Computed values

Task: estimate the DFT-r2SCAN result for C on Si's site near the interface of nitrided SiO2 on 4H-SiC(11-20) (0.9 Å into the 4H-SiC from interface 2, at a site bonded to 1 C + 2 N + 1 O, Fermi level at the VBM of 4H-SiC, against graphite and Si) (remark: one site in one model; not checked against measurements).
Answer: formation energy of the defect with charge q = +1 5.67 eV, formation energy of the defect with charge q = 0 5.43 eV, formation energy of the defect with charge q = -1 8.44 eV and formation energy of the defect with charge q = -2 11.88 eV

Task: estimate the CCSD(T)//ωB97X-D3(BJ) result for the gas-phase ion-pair formation e⁻ + SbCl2(NMe2) → SbCl2⁻ + NMe2⁺ + e⁻ (remark: not checked against measurements; a ground state's spin is unsure; the ion is taken intact, though it has a lower isomer).
Answer: thermochemical threshold Eth(0 K) 9.53 eV

Task: estimate the DD-RSH-CAM result for substitutional Ir on the Ge site in tetragonal ordered Ge0.25Si0.75 (space group P-4m2, no. 115) (alloy with ordered site occupancies).
Answer: d_min(Ir–Si), q = +1 2.30 Å, Ir off-site displacement, q = +1 0.05 Å, d_min(Ir–Si), q = -1 2.28 Å and Ir off-site displacement, q = -1 0.07 Å

Task: estimate the PBEsol on rescaled r2SCAN geometries result for a substrate-free layer, 0.67 nm thick, parallel to the (111) plane of cubic iridium (space group Fm-3m, no. 225) (3-atomic-layer slab, ordered O adsorption on the top side at a coverage of 7.8 × 10¹⁴ atoms/cm², conduction along [10-1] at 300 K) (remark: not checked against measurements; functionals differ widely on its moments).
Answer: ballistic Landauer conductance per unit width at μ − EF = -0.2 eV 12.5 G₀/nm, ballistic Landauer conductance per unit width at μ − EF = -0.1 eV 13.1 G₀/nm, ballistic Landauer conductance per unit width at μ − EF = +0.1 eV 14.3 G₀/nm and ballistic Landauer conductance per unit width at μ − EF = +0.2 eV 11.6 G₀/nm

Task: estimate the r2SCAN+rVV10//rev-vdW-DF2 result for the dissociation of adsorbed MoF3 into adsorbed MoF2 and F on Mo/N-terminated β-Mo2N(001) (remark: this method puts whole depositions too far uphill).
Answer: reaction energy at infinite separation of the adsorbed species 0.06 eV

Q: What does RPBE on rescaled r2SCAN geometries give for TaP (space group I41md)?
A: The bulk N(EF) is 0.0364 states/(eV atom).

Task: estimate the DFT-r2SCAN result for a Zn atom (bonded to 4 O; 2.58 Å from the defect) at interstitial H (charge -1; as H on metal; nearest metals Zn at 1.7 Å, Zn at 1.8 Å, Zn at 2.5 Å, Zn at 2.6 Å and Zn at 3.0 Å) in amorphous indium-zinc oxide (1:3 In:Zn) (remark: not checked against measurements; a learned potential made the glass; usually not the lowest form at this charge; includes a lasting rearrangement of the glass; without the cell's charged background, about 0.2 eV higher per unit of positive charge; with the core hole its sign may differ).
Answer: initial-state Zn 1s core-level binding energy shift relative to the Zn average in the defect-free film 0.03 eV and initial-state Zn 1s core-level binding energy shift relative to the same atom in the defect-free structure 0.15 eV

Q: What does harmonic transition-state theory on r2SCAN+rVV10//rev-vdW-DF2 give for the splitting of adsorbed SiBr3I into adsorbed SiBr3 and one iodine adatom on the silicon-terminated (210) face of TiSi (axis lengths b < c < a) (remark: the same calculation in rev-vdW-DF2 missed its lab check on barriers; it probably has a faster way to split; DFT didn't follow the whole path)?
A: The lg(k_fwd/s⁻¹) at 200 °C is 10.3, the lg(k_fwd/s⁻¹) at 300 °C is 10.7, the lg(k_fwd/s⁻¹) at 400 °C is 11.0, the log10 of the reverse rate coefficient in s⁻¹ per surface site at 300 °C, for unit coverages of the reacting species is -5.9 and the base-10 logarithm of the reactive sticking coefficient at 300 °C is 0.0.

Q: What does CCSD(T)//ωB97X-D3(BJ) give for the gas-phase dissociation AlF3(OMe2) → AlF3 + Me2O (remark: not checked against measurements)?
A: The energy required to break the bond at T = 0 K is 1.54 eV.

Q: What does r2SCAN-D4//ωB97X-D3(BJ) give for bond scission in a free WCl4(OH) molecule to form WCl4 and OH (remark: not checked against measurements)?
A: The energy required to break the bond at T = 0 K is 3.60 eV.

Q: What does RPBE//r2SCAN+rVV10 give for the reaction SiCl4(g) → SiCl3* + Cl* (dissociative adsorption; SiCl3 goes to the C atom and Cl to the Si atom) at an atom of a step's edge and the lower terrace's nearest (bare Si and bare C) on otherwise H-terminated 4H-SiC(000-1) with bilayer steps (2.62 nm² supercell) (remark: not checked against measurements)?
A: The adsorption energy of the reactant before it reacts (negative values mean binding) is 0.23 eV and the reaction energy ΔE, separated reactants → product is 0.47 eV.

Task: estimate the DFT-r2SCAN result for a Ga atom (bonded to 4 O at 1.82 to 1.89 Å) in amorphous indium gallium zinc oxide with an atomic ratio of In:Ga:Zn = 1:3:6 (quenched, defect-free, sample ID 1) (remark: such values missed their lab check; a learned potential made the glass; the sign means little, as η is near 1).
Answer: C_Q (e²qQ/h) of ⁷¹Ga 22.4 MHz and EFG asymmetry parameter η 0.92